First-principles data

H-terminated Si(001)-(2×1) with rebonded SB steps, reaction SiHSiH3(g) + H* → SiH2(SiH3)* (insertion in a surface bond) at a surface Si atom that is rebonded to a step, surface cell area 4.73 nm² by r2SCAN+rVV10 (remark: not checked against measurements; no saddle was found) -> reaction barrier referenced to the starting point of the path 0.00 eV
α-cristobalite SiO2(101) with 4.9 F per nm², ligand transfer F* + In(CH3)3 → CH3* + InF(CH3)2, which hands CH3 to a top Si atom (originally bonded to 3 O and 1 F), 1.63 nm² cell by r2SCAN+rVV10 (remark: this method missed its lab check on barriers) -> activation energy Ea, referenced to the adsorbed state 0.86 eV, TS energy relative to separated reactants 0.37 eV, activation energy of the reverse reaction, measured from the adsorbed products 1.10 eV, highest overall barrier between any state and a later state, with the desorption step counted 0.86 eV